Simulation summary

Task: estimate the TM result for Pt2NiZn (P4/mmm).
Answer: density of states within about 0.4 eV of the Fermi level 0.899 states/eV per atom

Task: estimate the SOGGA result for substitutional Te on the Ni site (TeNi) in rhombohedral LaNiO3 (dopant: Te, 25%) (remark: doubtful).
Answer: density of states within about 0.4 eV of the Fermi level 0.189 states/eV per atom, spin polarisation near the Fermi level -31.98 %, net spin moment of the cell 2 μB and largest spin moment on one atom 1.283 μB